Formula; System; Method; Remark; XPS binding-energy shift of Si 2p from the same atom's defect-free value [eV]
SiO₂/Si(110) interface; "Si atom (bonded to 3 O at 1.63 to 1.64 Å and 1 Si at 2.38 Å; 1.4 Å from the defect's centre; 5.4 Å into the amorphous SiO2 from the interface) at an O vacancy (charge 0; 4.7 Å into the amorphous SiO2 from the interface) in a stack"; HSE06 ΔSCF; "atoms' shifts narrowly missed their lab check; one small model of the interface; the frozen core made Si's shifts 12% too large in test molecules"; -0.72